{"formula": "Ti3Co5Al2", "sg": "No. 123", "xc": "r²SCAN", "net moment [μB per atom]": 0.32}
{"formula": "CsVCl6", "sg": "No. 216", "xc": "HSE", "volume [Å³ per atom]": 35.5}